First-principles data

formula & symmetry & functional & remark & result \\
\hline
cubic MgAuIn & F$\bar{4}$3m & r2SCAN & - & C$_{11}$ 103 GPa; C$_{12}$ 59.4 GPa; C$_{44}$ 24.5 GPa \\
monoclinic CrNi$_{3}$P$_{4}$ & Pm & r2SCAN & - & C$_{11}$ 299 GPa; C$_{12}$ 88.9 GPa; C$_{13}$ 114 GPa; C$_{22}$ 194 GPa; C$_{23}$ 69.9 GPa; C$_{33}$ 239 GPa \\
monoclinic Ca$_{3}$Ni$_{2}$Sn$_{4}$ & C2/m & r2SCAN & - & C$_{44}$ 31.5 GPa; C$_{55}$ 20.4 GPa; C$_{66}$ 32.6 GPa; C$_{15}$ -2.0 GPa; C$_{25}$ 3.2 GPa; C$_{35}$ -2.8 GPa \\
CrB-type ZrAl & Cmcm & r2SCAN & - & C$_{11}$ 159 GPa; C$_{12}$ 67.3 GPa; C$_{13}$ 95.4 GPa; C$_{22}$ 240 GPa; C$_{23}$ 51.0 GPa; C$_{33}$ 210 GPa \\
orthorhombic GaSeF & Pnnm & r2SCAN+rVV10 & - & C$_{11}$ 51.3 GPa; C$_{12}$ 16.0 GPa; C$_{13}$ 33.1 GPa; C$_{22}$ 49.9 GPa; C$_{23}$ 17.6 GPa; C$_{33}$ 109 GPa \\
α-thorium disilicide & - & r2SCAN & - & C$_{11}$ 163 GPa; C$_{12}$ 85.6 GPa; C$_{13}$ 87.4 GPa; C$_{33}$ 153 GPa; C$_{44}$ 42.2 GPa; C$_{66}$ 76.7 GPa \\
triclinic Pb$_{2}$Cu$_{7}$(AsO$_{4}$)$_{6}$ & P$\bar{1}$ & r2SCAN & - & C$_{24}$ 11.5 GPa; C$_{25}$ -6.2 GPa; C$_{26}$ 0.9 GPa; C$_{34}$ 0.1 GPa; C$_{35}$ -5.8 GPa; C$_{36}$ 5.2 GPa \\
orthorhombic chromium orthophosphate & Pnma & r2SCAN+U & - & C$_{44}$ 71.3 GPa; C$_{55}$ 64.4 GPa; C$_{66}$ 76.4 GPa \\
tetragonal NiPd$_{4}$Zn$_{5}$ & P4/mmm & r2SCAN & elastically unstable & C$_{11}$ 158 GPa; C$_{12}$ 185 GPa; C$_{13}$ 140 GPa; C$_{33}$ 220 GPa; C$_{44}$ 85.3 GPa; C$_{66}$ 97.0 GPa \\
tetragonal Ba$_{3}$Sc$_{2}$O$_{5}$Te & P4/mmm & r2SCAN & - & C$_{11}$ 158 GPa; C$_{12}$ 80.9 GPa; C$_{13}$ 47.3 GPa; C$_{33}$ 96.5 GPa; C$_{44}$ 46.9 GPa; C$_{66}$ 77.1 GPa \\
C7H13O8N & P1 & r2SCAN+rVV10 & - & C$_{11}$ 43.7 GPa; C$_{12}$ 26.0 GPa; C$_{13}$ 17.2 GPa; C$_{22}$ 52.3 GPa; C$_{23}$ 17.7 GPa; C$_{33}$ 29.8 GPa \\
SrBiIn2O6 & R3 & r2SCAN & - & C$_{15}$ -6.8 GPa \\
orthorhombic HfSbTe & Immm & r2SCAN+rVV10 & - & C$_{11}$ 136 GPa; C$_{12}$ 25.9 GPa; C$_{13}$ 71.5 GPa; C$_{22}$ 225 GPa; C$_{23}$ 37.9 GPa; C$_{33}$ 138 GPa \\
monoclinic SrZn$_{2}$Sn$_{2}$ & C2/m & r2SCAN & - & C$_{11}$ 83.2 GPa; C$_{12}$ 31.2 GPa; C$_{13}$ 33.7 GPa; C$_{22}$ 116 GPa; C$_{23}$ 24.9 GPa; C$_{33}$ 93.0 GPa \\
cubic barium calcium tungsten oxide & - & r2SCAN & - & C$_{11}$ 246 GPa; C$_{12}$ 64.0 GPa; C$_{44}$ 59.8 GPa \\
Co5B16 & Pmma & r2SCAN & - & C$_{44}$ 228 GPa; C$_{55}$ 154 GPa; C$_{66}$ 198 GPa \\
Zr4MoC5 & R-3m & r2SCAN & - & C$_{11}$ 480 GPa; C$_{12}$ 124 GPa; C$_{13}$ 147 GPa; C$_{33}$ 474 GPa; C$_{44}$ 191 GPa; C$_{14}$ 13.6 GPa \\
orthorhombic Y$_{4}$InTe$_{3}$ & Cmmm & r2SCAN+rVV10 & - & C$_{11}$ 104 GPa; C$_{12}$ 14.9 GPa; C$_{13}$ 66.0 GPa; C$_{22}$ 144 GPa; C$_{23}$ 20.6 GPa; C$_{33}$ 90.0 GPa \\
orthorhombic manganous sulfate & Pmn2$_{1}$ & r2SCAN+U & - & C$_{44}$ 42.3 GPa; C$_{55}$ 30.5 GPa; C$_{66}$ 31.2 GPa \\
tetragonal SrNiAuGa$_{2}$ & P4/nmm & r2SCAN & - & C$_{11}$ 128 GPa; C$_{12}$ 53.5 GPa; C$_{13}$ 63.6 GPa; C$_{33}$ 102 GPa; C$_{66}$ 19.6 GPa \\
monoclinic Mn(H$_{2}$SO$_{4}$)$_{2}$(HSO$_{4}$)$_{2}$ & P2$_{1}$/c & r2SCAN+U+rVV10 & - & C$_{44}$ 12.3 GPa; C$_{55}$ 16.0 GPa; C$_{66}$ 24.8 GPa; C$_{15}$ -3.2 GPa; C$_{25}$ -2.8 GPa; C$_{35}$ 3.5 GPa \\
cubic aluminum monophosphide & - & r2SCAN & - & C$_{11}$ 137 GPa; C$_{12}$ 67.0 GPa; C$_{44}$ 66.8 GPa \\
orthorhombic YFeRu & Imma & r2SCAN & - & C$_{44}$ 55.3 GPa; C$_{55}$ 61.9 GPa; C$_{66}$ 40.5 GPa \\
orthorhombic Fe$_{3}$Co$_{3}$Ni$_{2}$ & Immm & r2SCAN & - & C$_{11}$ 258 GPa; C$_{12}$ 175 GPa; C$_{13}$ 184 GPa; C$_{22}$ 344 GPa; C$_{23}$ 60.7 GPa; C$_{33}$ 365 GPa \\
monoclinic InIrO$_{4}$ & P2$_{1}$/c & r2SCAN & - & C$_{46}$ -41.2 GPa \\
monoclinic Ca$_{4}$Y$_{3}$S$_{8}$ & C2/m & r2SCAN & - & C$_{44}$ 33.5 GPa; C$_{55}$ 35.6 GPa; C$_{66}$ 36.3 GPa; C$_{15}$ -2.4 GPa; C$_{25}$ 0.4 GPa; C$_{35}$ -2.1 GPa \\
tetragonal Zr$_{12}$ZnAl$_{3}$ & P4/mmm & r2SCAN & - & C$_{11}$ 151 GPa; C$_{12}$ 76.0 GPa; C$_{13}$ 75.6 GPa; C$_{33}$ 150 GPa; C$_{44}$ 71.7 GPa; C$_{66}$ 73.2 GPa \\
monoclinic BaCa$_{6}$ & C2/m & r2SCAN & - & C$_{44}$ 3.5 GPa; C$_{55}$ 13.2 GPa; C$_{66}$ 14.1 GPa; C$_{15}$ 3.6 GPa; C$_{25}$ -2.0 GPa; C$_{35}$ -3.6 GPa \\
monoclinic C$_{8}$H$_{8}$K$_{2}$O$_{8}$Zn & C2/c & r2SCAN+rVV10 & - & C$_{46}$ -3.8 GPa \\
CaV3O7 & Pnma & r2SCAN+U & - & C$_{11}$ 46.0 GPa; C$_{12}$ 48.2 GPa; C$_{13}$ 17.2 GPa; C$_{22}$ 235 GPa; C$_{23}$ 41.0 GPa; C$_{33}$ 187 GPa \\
rhombohedral AgCoTe$_{2}$ & R$\bar{3}$m & r2SCAN+rVV10 & - & C$_{11}$ 85.3 GPa; C$_{12}$ 36.5 GPa; C$_{13}$ 43.8 GPa; C$_{33}$ 198 GPa; C$_{44}$ 2.9 GPa; C$_{14}$ 0.5 GPa \\
Ca2Ti2SnO8 & C2/m & r2SCAN & - & C$_{44}$ 49.8 GPa; C$_{55}$ 67.9 GPa; C$_{66}$ 16.4 GPa; C$_{15}$ 1.0 GPa; C$_{25}$ 3.1 GPa; C$_{35}$ -20.2 GPa \\